Calculated properties

Formula & Space group & Case & Theory & Result \\
\hline
alpha-CsCl & Pm-3m & neutral Cs vacancy, 32-atom cell & r²SCAN & total magnetization of the cell 0.972 μB; maximum site-projected spin moment 0.070 μB \\
Y2In & P63/mmc & - & GGA-PBEsol & formation energy from the elements -0.43 eV/atom \\